According to HSE06, the (10-10) facet of C14 Laves phase TiCr2 (4.2 Å film) has a D(E) averaged from about 0.2 eV below to about 0.2 eV above E_F of 0.821 states/eV per atom.

According to LDA, the (1 0 0) facet of orthorhombic ordered AlP0.4Sb0.6 in Imm2 (8.3 Å film) has an ionization potential (IP) of 5.22 eV.